- one H2O molecule on free-standing monolayer h-BN with a triangular 16-atom hole (ten B and six N) whose 12 rim atoms are replaced by O, the relaxed defect's two sides differ, and one is called the upper: HSE06-D3(BJ) on r2SCAN+rVV10 geometries (remark: r2SCAN+rVV10 missed its lab check on the few such cases measured; partly strain, at r2SCAN+rVV10's lattice constant; only a gas that has settled in a well meets a barrier) potential energy at the permeation saddle point relative to infinite gas–sheet separation -0.264 eV
- one He atom on free-standing graphene with a four-atom hole (one C and its three neighbours): HSE06-D3(BJ) on r2SCAN+rVV10 geometries (remark: r2SCAN+rVV10 missed its lab check on the few such cases measured; partly strain, at r2SCAN+rVV10's lattice constant) potential energy at the permeation saddle point relative to infinite gas–sheet separation 0.63 eV, Ea for membrane permeation (from the physisorbed state) 0.65 eV
- one Ar atom on free-standing monolayer 1H-MoS2 with a vacancy of one Mo and three of its S neighbours (cut from the upper face): HSE06-D3(BJ) on r2SCAN+rVV10 geometries (remark: r2SCAN+rVV10 missed its lab check on the few such cases measured; the defect has reconstructed, with an atom moved to another site; partly strain, at r2SCAN+rVV10's lattice constant) potential energy at the permeation saddle point relative to infinite gas–sheet separation 3.79 eV, ΔE‡ for permeation from the upper-side physisorbed minimum 3.95 eV, overall translocation barrier relative to the in-pore binding site 3.98 eV
- one N2 molecule on free-standing graphene with a divacancy: HSE06-D3(BJ) on r2SCAN+rVV10 geometries (remark: r2SCAN+rVV10 missed its lab check on the few such cases measured; bonds of the sheet break open; one such state, which may not be the lowest) energy of the chemisorbed state relative to the free gas molecule -5.47 eV